Relaxed structures from a DFT study of these cases:
- solid Cr(C2HF2N)(CO)5 (C2HF2N has SMILES [C-]#[N+]C(F)F); molecular crystal
- gaseous Cr(C2HF2N)(CO)5 (C2HF2N has SMILES [C-]#[N+]C(F)F)

They can include metastable forms, forms that only their symmetry keeps from distorting, and reference structures, such as a clean host or a free molecule. Many lattices were held, and may come from another functional.

The crystal (Cr(C2HF2N)(CO)5), relaxed in rev-vdW-DF2 with the lattice free:
{"group": "P-1", "cell": {"a": 6.458, "b": 8.403, "c": 9.394, "alpha": 92.99, "beta": 109.5, "gamma": 97.93}, "sites": [["C", "2i", 0.1903, 0.8749, 0.3123], ["C", "2i", 0.1975, 0.8604, 0.0265], ["C", "2i", 0.2293, 0.6758, 0.671], ["C", "2i", 0.2437, 0.6037, 0.1865], ["C", "2i", 0.4105, 0.2352, 0.8797], ["C", "2i", 0.413, 0.228, 0.5958], ["C", "2i", 0.463, 0.9591, 0.7399], ["Cr", "2i", 0.3906, 0.82, 0.2174], ["F", "2i", 0.225, 0.6052, 0.5336], ["F", "2i", 0.3036, 0.57, 0.7769], ["H", "2i", 0.0598, 0.6919, 0.6625], ["N", "2i", 0.3797, 0.8209, 0.7109], ["O", "2i", 0.0675, 0.906, 0.3718], ["O", "2i", 0.0828, 0.8827, 0.9071], ["O", "2i", 0.1525, 0.4719, 0.173], ["O", "2i", 0.2903, 0.2684, 0.9403], ["O", "2i", 0.2952, 0.2604, 0.4817]]}

A free molecule (7 C, 1 Cr, 2 F, 1 H, 1 N and 5 O atoms), relaxed in rev-vdW-DF2:
17
pbc="F F F"
H 2.705 -1.39 2.134
O -2.348 2.778 -2.083
O 1.626 2.727 -0.381
O -1.768 1.723 2.085
O -2.953 -1.296 -0.744
O 0.461 -0.318 -3.221
F 1.329 -2.753 2.709
F 2.617 -3.001 0.921
C -1.71 1.998 -1.512
C 0.756 1.966 -0.459
C -1.352 1.345 1.072
C -2.087 -0.53 -0.686
C 0.031 0.078 -2.221
C 0.385 -0.568 0.353
N 1.014 -1.404 0.919
C 1.962 -2.074 1.695
Cr -0.666 0.721 -0.58

A free molecule (7 C, 1 Cr, 2 F, 1 H, 1 N and 5 O atoms), relaxed in rev-vdW-DF2:
17
pbc="F F F"
H 1.967 -2.865 -1.361
O -2.024 2.479 2.708
O -3.19 -0.659 -0.033
O -1.01 2.773 -1.485
O 2.091 2.035 1.43
O -0.09 -1.396 2.88
F 0.854 -2.605 -3.026
F 2.736 -1.499 -2.635
C -1.466 1.802 1.951
C -2.192 -0.143 0.249
C -0.839 1.988 -0.651
C 1.085 1.529 1.157
C -0.269 -0.6 2.058
C 0.355 -0.409 -0.55
N 0.913 -1.069 -1.366
C 1.634 -2.06 -2.035
Cr -0.557 0.698 0.709
